Simulation summary

Crystal; Case; Method; Remark; Result
Ta(NMe2)5 adsorbed on Si(100)-(2×1), with one OH and one H on each dimer, and every OH on the same side of the row; coverage 0.85 per nm², intact; r2SCAN+rVV10; -; "shortest Ta_ads–O_surf bond distance 2.55 Å; d_min(H···N) for O-H···N hydrogen bonds donated by the surface 1.69 Å; maximum adsorption-induced Ta–N bond length change 0.117 Å; maximum adsorption-induced C–N bond length change 0.021 Å"
Ta(NMe2)5 adsorbed on hydroxylated monoclinic ZrO2(-111), with 4.5 bridging OH per nm²; molecular adsorption, coverage 0.75 nm⁻²; r2SCAN+rVV10; "at best metastable, as a reacted form is lower in r2SCAN+rVV10; a bond of the surface opens"; "shortest Ta_ads–O_surf bond distance 2.19 Å; d_min(H···N) for O-H···N hydrogen bonds donated by the surface 1.83 Å; maximum adsorption-induced Ta–N bond length change 0.092 Å; maximum adsorption-induced C–N bond length change -0.023 Å; maximum adsorption-induced C–H bond length change 0.019 Å"
Ta(NtBu)(NEt2)3 adsorbed on bare Cu2O(111); molecular adsorption, coverage 0.81 nm⁻²; r2SCAN+rVV10; the surface is metastable, as it has a lower form; "shortest Ta_ads–O_surf bond distance 2.27 Å; shortest N_ads–Cu_surf bond distance 1.95 Å; shortest H_ads–Cu_surf bond distance 1.72 Å; maximum adsorption-induced Ta–N bond length change 0.233 Å; maximum adsorption-induced C–H bond length change 0.075 Å; maximum adsorption-induced C–N bond length change 0.039 Å"